Computed values

low-density a-InGaZnO4 (ρ = 4.75 g/cm³), O atom (neighbours Ga at 1.82 Å (which has 4 O), In at 2.09 Å (4 O), In at 2.13 Å (3 O); 3.35 Å from the defect) at an O vacancy holding one H (charge -1; as H on metal; the missing O was bonded to 1 In, 1 Ga and 1 Zn; nearest metals In at 2.0 Å, Zn at 2.0 Å, Ga at 2.0 Å, Ga at 3.0 Å and Zn at 3.7 Å) by LAK on r2SCAN geometries (remark: such values missed their lab check; a learned potential made the glass; it may ionize in a larger cell; metals trap two of the electrons, and in HSE06 such forms are almost never as stable as charge +1) -> nuclear quadrupole coupling constant C_Q of ¹⁷O 3.78 MHz, η (EFG) 0.47